Computed values

Task: estimate the AM05 result for the (11$\bar{2}$0) surface of In$_2$ScN$_3$ (P3m1, trigonal) (3.5 Å thin film) (remark: doubtful: it includes the strain energy of another functional's geometry).
Answer: surface formation energy 1.27 J m-2

Task: estimate the SOGGA result for the (100) surface of β-RbCrCl3 (C2/m) (18.0 Å film) (remark: not the ground state; doubtful: it includes the strain energy of another functional's geometry).
Answer: surface formation energy 0.13 J m-2

Task: estimate the vdW-DF-cx result for the (100) surface of ordered InGaS$_{1.5}$Se$_{1.5}$ (C2, monoclinic) (19.0 Å thin film) (remark: doubtful: it includes the strain energy of another functional's geometry).
Answer: surface formation energy 0.47 J m-2

Q: What does MACE-MPA-0+D3(BJ) (machine-learned potential) give for the (11$\bar{2}$0) surface of ordered In$_{0.2}$Ga$_{0.8}$P (R3m, rhombohedral) (3.9 Å thin film)?
A: The surface formation energy is 0.83 J m-2.

Q: What does MACE-MPA-0+D3(BJ) (machine-learned potential) give for the (100) surface of ordered GaP$_{0.6}$As$_{0.4}$ (Imm2, orthorhombic) (3.9 Å thin film)?
A: The surface formation energy is 0.85 J m-2.

Task: estimate the EAM (force field) result for the (0001) surface of Co$_2$Fe$_7$ (P$\bar{3}$m1, trigonal) (7.3 Å thin film).
Answer: surface formation energy 1.98 J m-2

Q: What does HSEsol give for the (11$\bar{2}$0) surface of InTeS$_2$ (R$\bar{3}$m, rhombohedral) (7.5 Å thin film) (remark: doubtful: it includes the strain energy of another functional's geometry)?
A: The surface formation energy is 0.34 J m-2.

Q: What does r2SCAN meta-GGA give for the (010) surface of Ba$_2$GeNAs (P2$_1$/m, monoclinic) (4.2 Å thin film)?
A: The surface formation energy is 0.39 J m-2.

Q: What does optB86b-vdW give for the (11$\bar{2}$0) surface of Y$_2$CN$_2$O$_2$ (P$\bar{3}$m1, trigonal) (3.7 Å thin film) (remark: doubtful: it includes the strain energy of another functional's geometry)?
A: The surface formation energy is 1.05 J m-2.

Task: estimate the DFT-LDA result for the (101) surface of Al$_4$AuPd (P4/mmm, tetragonal) (6.9 Å thin film) (remark: doubtful: it includes the strain energy of another functional's geometry).
Answer: surface formation energy 1.29 J m-2

Task: estimate the DFT-LDA result for the (100) surface of NiRb$_2$S$_2$ (Immm, orthorhombic) (10.3 Å thin film) (remark: doubtful: it includes the strain energy of another functional's geometry).
Answer: surface formation energy 0.78 J m-2

Task: estimate the MACE-MPA-0 (machine-learned potential) result for the (010) surface of NiVSi (Pnma, orthorhombic) (3.5 Å thin film).
Answer: surface formation energy 2.25 J m-2

Task: estimate the DFT (PBEsol) result for the (001) surface of Hägg carbide χ-Fe$_5$C$_2$ (9.7 Å thin film).
Answer: surface formation energy 3.07 J m-2

Q: What does MS1 give for the (11$\bar{2}$0) surface of SnPbSSe (R3m, rhombohedral) (6.3 Å thin film) (remark: doubtful: it includes the strain energy of another functional's geometry)?
A: The surface formation energy is 0.38 J m-2.

Task: estimate the PET-OMat-S (machine-learned potential) result for the (101) surface of AlPd$_3$ (I4/mcm, tetragonal) (6.7 Å thin film).
Answer: surface formation energy 1.34 J m-2

Q: What does r2SCAN meta-GGA give for the (001) surface of Al$_{12}$Co (Im$\bar{3}$, cubic) (7.4 Å thin film)?
A: The surface formation energy is 1.07 J m-2.